First-principles data

gas-phase ion-pair formation e⁻ + La(NH2)(OEt)2 → La(NH2)(OEt)⁺ + OEt⁻ + e⁻ by r2SCAN-D4//ωB97X-D3(BJ) (remark: not checked against measurements) -> thermodynamic energy threshold E_thr at 0 K 7.65 eV
gaseous MoO(OMe)2, name: dimethoxooxomolybdenum by binary-encounter-Bethe (BEB) theory on G0W0 levels//ωB97X-D3(BJ) (remark: not checked against measurements; a ground state's spin is unsure) -> electron-impact total ionization cross section (TICS) at 8 eV 0.156 Å², electron-impact total ionization cross section (TICS) at 10 eV 0.616 Å², electron-impact total ionization cross section (TICS) at 12 eV 1.20 Å², electron-impact total ionization cross section (TICS) at 15 eV 2.86 Å², electron-impact total ionization cross section (TICS) at 20 eV 6.16 Å², electron-impact total ionization cross section (TICS) at 30 eV 11.0 Å²
HZO [No. 7], complex of fluorine incorporated on the oxygen sublattice and aluminum incorporated on the zirconium sublattice, ordered alloy, ground-state structure in each charge state by HSE06 (remark: the supercell may bias an open shell's anisotropy; not checked against measurements) -> lowest eigenvalue of the elastic dipole tensor in charge state -1, with the Fermi level at the VBM (positive for lattice expansion) -4.8 eV, middle eigenvalue of the elastic dipole tensor, charge state -1, EF at the valence band maximum (positive for lattice expansion) 0.5 eV, maximum eigenvalue of the elastic dipole tensor Pij for q = -1 and EF = E_VBM (positive = expansive) 5.0 eV
m-zirconia, zirconium interstitial, total magnetization (μB): 0 for q = +4, 1 for q = +3 by HSE06 (remark: an unsure charge correction; such values missed their lab check) -> ΔE_rel at q = +4, initial geometry q = +3 0.83 eV, Huang–Rhys S of the final charge state +4 after a vertical transition at the geometry of charge state +3 15, effective harmonic phonon energy of the q = +4 potential energy curve in the +4/+3 configuration coordinate diagram 46 meV, ΔE_rel at q = +3, initial geometry q = +4 0.84 eV, Huang–Rhys S of the final charge state +3 after a vertical transition at the geometry of charge state +4 15, effective harmonic phonon energy of the q = +3 potential energy curve in the +4/+3 configuration coordinate diagram 46 meV
near-interface In_Al in an a-Al2O3/a-In3GaZn2O8 stack, interface 1, depth 2.3 Å into a-Al2O3, 4 oxygen neighbors by HSE06 (remark: one site in one model; shallow levels aren't counted) -> thermodynamically stable charge state for all Fermi levels in the gap of amorphous In3GaZn2O8 0.00 e
orthorhombic Pbca (antipolar) Hf0.5Zr0.5O2 doped with La at a 6.25% cation-site fraction and O-deficient through 1.56% compensating and 3.12% uncompensated O-site vacancies, relaxed lattice parameters and positions (zero stress), one Hf15Zr15La2O61 SQS, no configurational averaging by r2SCAN+rVV10 -> Bader charge of La (average) 2.05 e, Bader charge of Hf (average) 2.61 e, Bader charge of Zr (average) 2.64 e, Bader charge of O (average) -1.36 e
the reaction 2 Ni(iPr-dad)2(g) + 3/2 SiHCl3(g) → Ni2Si(s) + 2 iPr-dad(g) + 1/2 SiCl4(g) + 2 CH3CHCH2(g) + 2 CH2CCH2(g) + 4 HCN(g) + 7/2 H2(g) + 5/2 HCl(g), iPr-dad: 1,4-diisopropyl-1,4-diazabutadiene by optB88-vdW//rev-vdW-DF2 (remark: this method missed its lab check, putting depositions too far uphill) -> ΔEel for the reaction 13.36 eV, Gibbs reaction energy at 200 °C, all gases at 1 bar each 1.64 eV, Gibbs reaction energy at 300 °C, all gases at 1 bar each -0.46 eV, Gibbs reaction energy at 400 °C, all gases at 1 bar each -2.55 eV
Al(CH3)2_ads + MoO2I2_ads → Al(CH3)2I_ads + MoO2I_ads over Mo(111) by RPBE//rev-vdW-DF2 (remark: this method puts whole depositions too far uphill; a bond is so stretched that an adsorbate may be little more than its pieces; a pose with a barely broken bond is lower) -> reaction energy with each species adsorbed separately 0.20 eV
cuprous oxide [No. 224], complex of an oxygen vacancy and magnesium incorporated on the copper sublattice, charge -1, atom: O with 1 Mg at 1.90 Å and 3 Cu at 1.90 to 2.23 Å, part of the defect by PBEsol ΔSCF on r2SCAN geometries (remark: such values missed their lab check; less sure, as charge may have moved towards the hole) -> binding-energy shift of the O 1s photoemission peak from its position in the defect-free material -2.89 eV
dissociation of Al(CH3CH(CH2)CH3)F* into Al(CH3CH(CH2)CH3)* and F* on Al/Ru-terminated RuAl(110) by harmonic transition-state theory on rev-vdW-DF2 (remark: this method missed its lab check on barriers) -> log₁₀ of the forward rate constant kf (s⁻¹) at 200 °C 7.8, log₁₀ of the forward rate constant kf (s⁻¹) at 300 °C 8.9, log₁₀ of the forward rate constant kf (s⁻¹) at 400 °C 9.6, log10 of the site-normalized backward rate constant in s⁻¹ at unit coverages, 300 °C 13.0
bare Ta(110), Cl atom (bonded to 3 Ta of the surface; one of 2 alike) of reacted SiHCl3 (split into ClSi (on Ta), H (on Ta) and 2 × Cl (on Ta)), coverage 0.81 per nm² by PBEsol ΔSCF on r2SCAN+rVV10 geometries (remark: its lab check passed, but had no case like this; other products may be lower) -> Cl 2p3/2 BE (vs. EF, one-point calibration to experiment) 199.68 eV
Zn monomer at a close-packed step on Ag(100) by RPBE -> energy at the lower step edge relative to the terrace -0.162 eV
atomic Cl adsorbed on Si-terminated Mo3Si(110) precovered with 14.8 Si per nm², 1.35 nm² cell by optB88-vdW//rev-vdW-DF2 (remark: the same calculation in rev-vdW-DF2 missed its lab check on clean surfaces; the surface itself rearranges; the layer rearranges into a higher form than its reference, and a lower one may exist; the layer has a lower arrangement that the search missed) -> ΔE_ads (negative for stable adsorption) -3.69 eV, E_ads − E_ads(clean surface), positive if weaker -0.38 eV
polar orthorhombic hafnium oxide [No. 29], complex of fluorine incorporated on the oxygen sublattice and fluorine incorporated on the oxygen sublattice, charge -1, spin 1/2, on the O site with 3 Hf at a mean 2.10 Å and the O site with 4 Hf at a mean 2.18 Å, about C1 symmetry, nucleus: Hf with 7 O at 2.03 to 2.27 Å, 5.87 Å from the atom with the most spin by DD-PBE0 on HSE06 geometries (remark: this charge is never the stable one; the electron may be partly the host's own) -> integrated spin magnetization in the atom's Voronoi volume 0.003 electrons
IGZO [No. 10], complex of an oxygen interstitial and tungsten incorporated on the indium sublattice, ordered-cation cell, In site, coordination number 6 (O), d_avg = 2.19 Å, M = 0 μB (q = +3), M = 1 μB (q = +2), metastable at q = +2 by HSE06 (remark: one charge is never the lowest (negative U); such barriers missed their lab check, and real ones can be far lower) -> height of the crossing point above the initial-state minimum in the configuration coordinate diagram, electron capture at q = +3 0.01 eV, Marcus electron-capture barrier, q = +3 0.00 eV, classical barrier for hole capture at charge state +2 (configuration-coordinate diagram) 0.56 eV, Marcus activation energy for hole capture by the defect in charge state +2 0.37 eV
amorphous oxide of In and Zn in the atomic ratio 1:2, In atom (neighbours O at 2.04, 2.09, 2.09, 2.21 and 2.26 Å; nearest metal Zn at 2.94 Å; 2.78 Å from the defect) at interstitial H (charge +1; as a hydroxyl; nearest metals Zn at 2.3 Å, Zn at 2.4 Å, Zn at 2.5 Å, In at 2.6 Å and Zn at 2.7 Å) by HSE06 ΔSCF on r2SCAN geometries (remark: not checked against measurements; a learned potential made the glass; includes a lasting rearrangement of the glass; without the cell's charged background, about 0.2 eV higher per unit of positive charge) -> core-electron binding energy shift ΔCEBE of In 3d from the In mean in the defect-free film 0.17 eV